Calculated properties

## triclinic CuGd3O6 (space group P-1)
r2SCAN+U results
mass density: 7.84 g/cm³
signed distance to the hull of all other phases (positive above): 27 meV atom⁻¹

## orthorhombic sodium tetrachloroberyllate (space group Pnma)
r²SCAN results
mass density: 2.00 g/cm³
signed distance to the hull of all other phases (positive above): -20 meV atom⁻¹
cohesive energy Ec: 3.52 eV/atom

## orthorhombic HgSO4·H2O (space group Pna21)
r2SCAN+rVV10 results
mass density: 5.56 g/cm³
signed distance to the hull of all other phases (positive above): -4 meV atom⁻¹
cohesive energy Ec: 3.68 eV/atom

## Pu3Co (space group Cmcm), no spin
r²SCAN results
mass density: 19.75 g/cm³
cohesive energy Ec: 2.81 eV/atom
density of states at the Fermi level: 1.876 per eV per atom
experiment: Pu3Co (orthorhombic, Cmcm): density 14.76 g/cm³ (X-ray density)

## trigonal Br2Ca6HN3 (space group P-3m1)
r²SCAN results
mass density: 3.25 g/cm³
signed distance to the hull of all other phases (positive above): 6 meV atom⁻¹
cohesive energy Ec: 4.06 eV/atom

## wurtzite CdTe (space group P63mc)
r2SCAN+rVV10 results
mass density: 5.75 g/cm³
signed distance to the hull of all other phases (positive above): -285 meV atom⁻¹
cohesive energy Ec: 2.43 eV/atom
experiment: density 5.9 g/cm³ (wurtzite, 300 K); CdTe (F-43m): cohesive energy 96 kcal/mol (four-coordinate structure)

## tetragonal GaMn2Zn (space group I4/mmm)
r²SCAN results
mass density: 7.24 g/cm³
signed distance to the hull of all other phases (positive above): 27 meV atom⁻¹
density of states at the Fermi level: 0.46 per eV per atom

## spinel CdIn2O4 (space group Fd-3m)
r²SCAN results
mass density: 6.93 g/cm³
signed distance to the hull of all other phases (positive above): -17 meV atom⁻¹
cohesive energy Ec: 4.16 eV/atom
experiment: density 6.92 g/cm³ (spinel, powder)